ZrAuGaSn (Pmmm) by r²SCAN+SOC -> density of states within about 0.4 eV of the Fermi level 0.415 states/eV per atom
tetragonal Mg3HfZr12 (P4/mmm) by r²SCAN+rVV10 -> density of states within about 0.4 eV of the Fermi level 1.050 states/eV per atom
Ni5Ge3 (P63/mcm), Sb substituting for Ge, 1 in 12 by HSE06 -> density of states within about 0.4 eV of the Fermi level 0.253 states/eV per atom
orthorhombic KAgF3 (Pnma) by r²SCAN+rVV10 -> density of states within about 0.4 eV of the Fermi level 0.290 states/eV per atom
hexagonal Pt2Sn3 (P63/mmc) by r²SCAN+D3(BJ)+SOC -> density of states within about 0.4 eV of the Fermi level 0.298 states/eV per atom
Hf3ZrRu4 (Pmmm), neutral Zr-on-Ru antisite (next to 4 Hf and 4 Zr), 32-atom cell by HSE06 -> density of states within about 0.4 eV of the Fermi level 0.348 states/eV per atom
orthorhombic TiNb2WAl12 (Cmm2), neutral interstitial carbon, cell size N_atoms = 48 by LAK -> density of states within about 0.4 eV of the Fermi level 0.191 states/eV per atom
tetragonal Pt6CuNi3Al6 (I4mm) by PBEsol -> density of states within about 0.4 eV of the Fermi level 0.464 states/eV per atom, energy of mixing from Pt3Cu2Al3 and Pt3Ni2Al3 in the P4mm structure -15.23 meV/atom
tetragonal AgCu2I4 (I-4), neutral missing silver atom, cell size N_atoms = 35 by r2SCAN -> density of states within about 0.4 eV of the Fermi level 0.864 states/eV per atom
cubic Pd2NiZn (Fm-3m), substitutional platinum on the palladium site, substituted fraction x = 1/16 by r2SCAN (remark: doubtful: the cells may be in different spin or electronic states, so their differences needn't come from the stated change) -> density of states within about 0.4 eV of the Fermi level 0.646 states/eV per atom, spin polarisation near the Fermi level -65.41 %, net spin moment of the cell 7.495 μB, largest spin moment on one atom 0.967 μB
Hf3GeCN (P-3m1), Al substituting for Ge, 1 in 6 by r2SCAN -> density of states within about 0.4 eV of the Fermi level 0.279 states/eV per atom
EuGe2-type BaSi2, substitutional tantalum on the barium site, doped with 11.1% tantalum by WC -> density of states within about 0.4 eV of the Fermi level 0.435 states/eV per atom